crystal & space group & case & functional & remark & result \\
\hline
Ta & P42/mnm & interstitial H, another low site, H next to 4 Ta, 1.93 Å from the nearest ideal Ta site & DFT-r2SCAN & - & net Bader charge of hydrogen -0.68 e; H Bader volume 4.8 Å³ \\
pristine Rh(111) & - & band of the antisymmetric Rh-O stretch of O bonded to C and three Rh (mixed with the skeletal bend at Rh bonded to O and 9 Rh; the lower in wavenumber of 2 such; one mode per cell) at the reacting site before the step OMe* + H* → MeOH (earlier: MeOH dissociates at a bond to H), 1.0 nm² supercell & r2SCAN+rVV10 & such values missed their lab check in r2SCAN+rVV10 & harmonic wavenumber 321 cm⁻¹; harmonic wavenumber with deuterium substituted for hydrogen 309 cm⁻¹ \\
Si(100)-(2×1), with one OH and one H on each dimer, and every OH on the same side of the row & - & C atom (in COS; bonded to O and S, and to Si of the surface) of reacted COS (inserted into a surface Si-Si bond), coverage 0.85 per nm² & PBEsol ΔSCF on r2SCAN+rVV10 geometries & not checked against measurements; the surface is metastable, as it has a lower form; other products may be lower; less sure, as electrons probably drifted into a level that the hole pulls down & ΔE_B(C 1s) referenced to gas-phase COS (C bonded to O and S) -4.68 eV \\
rupture of the Si–F bond on acid (H3O⁺) hydrolysis of Si(OH)3-F in water & - & +1 explicit H2O, [etchant] = 1 M, associative route & r2SCAN-D4/SMD//B3LYP-D4 & this method missed its lab check; with so few waters the separated reactants lie too high, so the etchant seems too reactive & Gibbs free energy of the reactant complex relative to the separated reactants at 25 °C 25.2 kJ mol⁻¹; Gibbs free energy of the first transition state (Si-O bond formation) relative to the separated reactants at 25 °C 64.1 kJ mol⁻¹; ΔG of the adduct intermediate with respect to the separate reactants at 25 °C 58.7 kJ mol⁻¹; ΔG(TS2, Si–F cleavage + H transfer) vs. separated reactants at 25 °C 113.4 kJ mol⁻¹; relative Gibbs energy of the post-reaction complex (25 °C, separated reactants as zero) 72.4 kJ mol⁻¹ \\
interstitial B near the interface of SiO2 on Si3N4 & - & 1.1 Å into the amorphous Si3N4 from interface 2, bonded to 1 N + 2 O at charge +3, bonded to 1 N + 1 O + 1 Si at charge -1 & DFT-HSE06 & one site in one model; a metastable level; the glass itself may hold the carrier; includes a wider rearrangement of the stack; its rebonding leaves an atom further out short of a bond; the defect moves or rebonds away from this site; this method missed its lab check; includes rebonding & charge transition level above the a-Si3N4 VBM for +2 → +1, at the fixed geometry of the initial charge state 3.07 eV; relaxation energy after the vertical transition from charge +2 to +1 2.49 eV; ΔQ (+2/+1) 15.9 amu^½ Å \\
an O vacancy with added S near the interface of HfO2 on Si(001) & - & 0.3 Å into the amorphous HfO2 from interface 1, the upper (001) face of Si against HfO2 & DFT-HSE06 & one site in one model & net spin magnetic moment in charge state +1 1 μB; shortest bond length of the S atom, to Si, charge state +1 2.135 Å; IAO atomic charge of S for the defect in charge state +1 -0.39 e; maximum Hirshfeld spin moment on a single atom (Si), charge state +1 0.51 μB \\
gaseous Si(OH)3 & - & name: trihydroxosilicon & binary-encounter-Bethe (BEB) theory on G0W0 levels//ωB97X-D3(BJ) & not checked against measurements & electron energy at the peak of the ionisation cross section 86 eV \\
[Hf(C6H4O2)2(OH)2]²⁻ dissolved in water & - & distorted octahedral, singlet, ligand bound by 4 phenolic O; ligand, in any protonation state: catecholate & B3LYP-D4/C-PCM with no outer waters & - & shortest bond length from Hf to the ligand's phenolic O 2.137 Å; longest bond length from Hf to the ligand's phenolic O 2.156 Å; Hf–O distance to the hydroxido ligand 2.058 Å \\
baddeleyite-type hafnia & - & N_i-Zr_Hf complex, charge +2, spin 1/2, about C1 symmetry, nucleus: Hf with 7 O at 2.03 to 2.26 Å and 1 N at 2.93 Å, 2.93 Å from the atom with the most spin & DFT-HSE06 & the isotropic part lacks core polarization & ¹⁷⁷Hf isotropic hyperfine parameter a_iso 20.8 MHz; dipolar ¹⁷⁷Hf hyperfine coupling constant T (A∥ = a_iso + 2T) 1.64 MHz \\
reaction Ru(EtCp)2* → Ru(EtCp)* + (EtCp)* on Al-terminated RuAl(100) precovered with 6.2 CH3 per nm² & - & 1.61 nm² surface supercell & RPBE//rev-vdW-DF2 & only an estimate, as no saddle converged & energy of the activated complex relative to the reactant in the gas phase 4.30 eV \\
α-cristobalite SiO2(101) surface with 4.9 single silanol groups per nm² & - & band of the scissor of CH2 bonded to two C (mixed with the bend of CH bonded to two C and Ir; C-C stretch of CH bonded to two C and Ir; 3 modes per cell) at the reacting site after the step O-H* + Ir(MeCp)(chd) → O-Ir(chd)* + MeCpH (chd = 1,3-cyclohexadiene), 1.6 nm² supercell & DFT-PBEsol & not checked against measurements; the product may have lower forms; rough, from few k-points & integrated IR absorption intensity per cell, summed over both in-plane polarisations 7.1 km/mol \\
thermal-mode ALD of TiN, step 1 Ti(C6H6)2, step 2 H2, step 3 NH3, on the TiN(100) growth surface with both N and Ti in the terminating layer & - & doses: 10 Pa for 2 s then 100 Pa for 10 s then 100 Pa for 10 s, with 5 s purges & a mean-field microkinetic model on RPBE//rev-vdW-DF2 (worse than guessing on published processes) & this model missed its lab check; the model lacks some of a nitride's states, so a lack of growth may be false; growth from the precursor alone may be false; the model has no sink for the precursor's carbon, so any that stays limits growth; no growth of TiN; that may be false, as this functional puts deposition too far uphill & net areal density of N atoms added per cycle at 400 °C 0.00 atoms/nm²; net areal density of Ti atoms added per cycle at 400 °C 0.00 atoms/nm² \\